Calculations on orthorhombic RbAuS (Cmcm, No. 63) with r2SCAN+rVV10 yield a maximum phonon frequency of 345 cm^-1, a highest LO phonon frequency at Γ of 345 cm^-1, a mean phonon frequency of 132 cm^-1, a Debye characteristic temperature from the first moment of the phonon spectrum of 253 K, a largest phonon band gap of 119 cm^-1 and an energy of zero-point lattice vibrations of 24.5 meV/atom.
Calculations on rhombohedral Bi<sub>2</sub>CoAlO<sub>6</sub> (R3, No. 146) with r2SCAN+U (remark: without LO-TO splitting) yield an ω<sub>max</sub>(Γ) of 718 cm^-1.
With HSE06+SOC, we obtain for n-type conduction in monoclinic LaBiO<sub>4</sub> (P2<sub>1</sub>/c, No. 14) a 600 K Seebeck coefficient when doped to 1e+18 carriers per cubic centimeter of -518 μV K⁻¹, a 600 K Seebeck coefficient when doped to 1e+19 carriers per cubic centimeter of -323 μV K⁻¹, a 600 K Seebeck coefficient when doped to 1e+20 carriers per cubic centimeter of -148 μV K⁻¹ and a 600 K Seebeck coefficient when doped to 1e+21 carriers per cubic centimeter of -52 μV K⁻¹.
With r2SCAN meta-GGA, we obtain for orthorhombic Ga<sub>5</sub>P<sub>3</sub>Se<sub>2</sub>S (Pmm2, No. 25) a refractive index for polarisation parallel to the a-axis of 2.825, a n<sub>b</sub> of 2.785 and a refractive index n<sub>c</sub> (E ∥ c) of 2.792.
Calculations on MnHfSnO6 (P42nm) (at 600 K) with r2SCAN+U yield a κ<sub>lat</sub> (a axis) of 7.0 W/(m·K), a κ<sub>lat</sub> (b axis) of 7.0 W/(m·K) and a LTC along the c-axis of 6.3 W/(m·K).
With HSE06+SOC, we obtain for CB electrons in ScAlSe3 (Ama2) a max. power factor/τ (Seebeck magnitude ≥ 100 μV/K, T = 300 K) of 9.1 ×10¹⁰ W/(m K² s).
With r2SCAN meta-GGA, we obtain for α-quartz BeF2 (P3121) (remark: signs depend on the cell's orientation) a NLO coefficient d11 of 0.06 pm/V.
Calculations on ZnTiN2 (Pna21) with r2SCAN meta-GGA (remark: signs depend on the cell's orientation) yield a bare electronic contribution to r<sub>33</sub> of 3.04 pm/V, a bare electronic contribution to r<sub>23</sub> of -2.01 pm/V, a bare electronic contribution to r<sub>42</sub> of -1.88 pm/V, a bare electronic contribution to r<sub>51</sub> of -1.64 pm/V and a bare electronic contribution to r<sub>13</sub> of -1.71 pm/V.